With r2SCAN+D3(BJ), we obtain for Na2HfWO6 (R-3) (remark: without LO-TO splitting) a top zone-centre optical mode of 946 cm^-1.

Calculations on RbMg3ZnPAs2 (Pmm2) with LAK yield a computed band gap of 1.69 eV.

With MACE-MPA-0 (machine-learned potential), we obtain for HfIrGe (P-6m2) (remark: without LO-TO splitting) a top zone-centre optical mode of 214 cm^-1.

Calculations on Rb4RuO4 (C2/m) (under +1.12% shear between [100] and [010]) with HSE06 hybrid DFT yield an average nearest-neighbor distance ⟨dNN⟩ of 2.289 angstrom, a smallest first-neighbour distance of ruthenium of 1.880 angstrom and a longest Ru bond length in the first coordination shell of 1.881 angstrom.

Calculations on CuAlSeS (Cm) with r2SCAN meta-GGA yield a mean atomic volume of 20.1 A^3/atom.

Calculations on Rb3Cr3Se2S4 (P1) with DFT-LDA yield a maximum site-projected spin moment of 2.783 μB.

Calculations on Pd3MoSe5 (R3) with SOGGA yield a mean atomic volume of 17.9 A^3/atom.

With HISS, we obtain for Cs2KInBr4 (P2/m) (pressurized to 3 GPa) a computed band gap of 3.68 eV.